[RPBE] ScHf5N4 in C2/m, No. 12: RPBE adsorption energy of H = -0.83 eV
[RPBE] shandite-type Pd3Tl2S2(0001) surface (remark: relaxed again to a volume 10% larger than its try's): RPBE adsorption energy of H = 0.25 eV
[RPBE] SrNi3B(011) surface in Imma, No. 74: RPBE adsorption energy of H = -0.60 eV
[RPBE] PrEu(10-11) surface in P-6m2, No. 187: RPBE adsorption energy of H = -0.76 eV
[RPBE] Cs2AuZn2(0001) surface in P3m1, No. 156: RPBE adsorption energy of H = -0.084 eV, E_ads of CO (RPBE) = -0.26 eV, ΔE_H* − ΔE_CO* from RPBE = 0.18 eV
[RPBE] ScZr4N4 in I4/m, No. 87: RPBE adsorption energy of H = -0.552 eV
[RPBE] La3RhIr(001) surface in C2/m, No. 12: RPBE adsorption energy of H = -0.56 eV, E_ads of CH3 (RPBE) = 0.51 eV, ΔE_H* − ΔE_CH3* from RPBE = -1.07 eV
[RPBE] Mn3Co4Al(001) surface in I4/mmm, No. 139: RPBE adsorption energy of H = -0.42 eV, RPBE adsorption energy of S = -2.565 eV, DFT-RPBE ΔΔE_ads(H − S) = 2.14 eV
[RPBE] Mn8Ge(010) surface in Fmmm, No. 69 (remark: relaxed again into space group I4/mmm, with a volume 17% smaller than its try's): RPBE adsorption energy of H = -0.57 eV, E_ads of OH (RPBE) = -1.02 eV, ΔE_H* − ΔE_OH* from RPBE = 0.45 eV
[RPBE] TiGeSi(11-1) surface in C2/c, No. 15: RPBE adsorption energy of H = -0.09 eV, E_ads of OH (RPBE) = -0.35 eV, ΔE_H* − ΔE_OH* from RPBE = 0.25 eV
[RPBE] Sr2PdCu(0001) surface in P6_3/mmc, No. 194, slab: large: RPBE adsorption energy of H = -0.35 eV, RPBE adsorption energy of S = -2.497 eV, DFT-RPBE ΔΔE_ads(H − S) = 2.15 eV
[RPBE] KPtAs(110) surface in P2_13, No. 198: RPBE adsorption energy of H = -0.13 eV, E_ads of CO (RPBE) = -1.10 eV, ΔE_H* − ΔE_CO* from RPBE = 0.97 eV
[RPBE] thiospinel FeCr2S4(100) surface: RPBE adsorption energy of H = 0.06 eV, E_ads of OH (RPBE) = 0.38 eV, ΔE_H* − ΔE_OH* from RPBE = -0.31 eV
[RPBE] V2MoRu(110) surface in Fm-3m, No. 225: RPBE adsorption energy of H = -0.702 eV, E_ads of CO (RPBE) = -1.78 eV, ΔE_H* − ΔE_CO* from RPBE = 1.08 eV
[RPBE] Re4As6Se3(01-12) surface in R3m, No. 160: RPBE adsorption energy of H = -0.22 eV
[RPBE] Cu2O(SO4) in C2/m, (10-1) surface (remark: relaxed again to a c axis 7% longer than its try's): RPBE adsorption energy of H = -1.08 eV
[RPBE] Hf2MoSi2 in P4/mbm: RPBE adsorption energy of H = -1.04 eV
[RPBE] ScMgGa2 in Amm2, No. 38 (remark: −0.41 eV on another face): RPBE adsorption energy of H = -0.14 eV
[RPBE] LaTmO3 in Pnma: RPBE adsorption energy of H = 0.74 eV
[RPBE] Ni20Ga3B6(111) surface in Fm-3m, No. 225: RPBE adsorption energy of H = -0.57 eV
[RPBE] DyNiSi2(131) surface in Cmcm, No. 63: RPBE adsorption energy of H = -0.14 eV, E_ads of CO (RPBE) = -1.40 eV, ΔE_H* − ΔE_CO* from RPBE = 1.26 eV
[RPBE] chalcopyrite CdSnAs2 in I-42d, (110) surface (remark: relaxed again to a volume 12% larger than its try's): RPBE adsorption energy of H = 0.05 eV
[RPBE] CaNi(0001) surface in R-3m, No. 166: RPBE adsorption energy of H = -0.463 eV, E_ads of CO (RPBE) = -0.39 eV, ΔE_H* − ΔE_CO* from RPBE = -0.08 eV
[RPBE] CoIr(0001) surface in P-6m2, No. 187: RPBE adsorption energy of H = -0.532 eV
[RPBE] Hf3Ti2Ge3(0001) surface in P6_3/mcm, No. 193: RPBE adsorption energy of H = -1.33 eV, RPBE adsorption energy of Cl = -2.41 eV, DFT-RPBE ΔΔE_ads(H − Cl) = 1.08 eV
[RPBE] Ti2Mn4Al3(02-23) surface in P-3m1, No. 164: RPBE adsorption energy of H = -0.556 eV
[RPBE] CuGa3As2Te2 in P-4m2, (001) surface: RPBE adsorption energy of H = 1.20 eV
[RPBE] Mn3FeGe2(010) surface in Ibam, No. 72: RPBE adsorption energy of H = 0.22 eV, RPBE adsorption energy of S = -0.92 eV, DFT-RPBE ΔΔE_ads(H − S) = 1.14 eV
[RPBE] Mg2SeS in P-4m2, (112) surface: RPBE adsorption energy of H = 1.92 eV
[RPBE] YPd4Si2(211) surface in P4_2/mnm, No. 136, slab: large: RPBE adsorption energy of H = -0.25 eV, E_ads of CO (RPBE) = -1.057 eV, ΔE_H* − ΔE_CO* from RPBE = 0.81 eV
[RPBE] HfZr4C4 in P-1, No. 2, slab: large: RPBE adsorption energy of H = -0.90 eV
[RPBE] SrMg2Ag in Cmcm, (010) surface: RPBE adsorption energy of H = -0.378 eV, E_ads of CO (RPBE) = -0.51 eV, ΔE_H* − ΔE_CO* from RPBE = 0.13 eV